DFT results

* PbVO₂H (space group P4/mmm, No. 123), fixed BaVO₂H cell: r2SCAN+SOC density of states within about 0.2 eV of the Fermi energy 0.395 states/eV per atom, maximum site-projected spin moment 1.803 μB, magnitude of the largest atomic orbital magnetic moment 0.007 μB
* InGa₃PSb₂As (space group Pmm2, No. 25), -2% uniaxial strain parallel to [001]: PBEsol atomic volume 26.0 Å3/atom